According to PET-OMAD-S (machine-learned potential), AlPb (P4/mmm) (remark: doubtful: the cell and its end members may not have kept one structure) has an energy of mixing from Pb and Al in the Fm-3m structure of 261.8 meV/atom.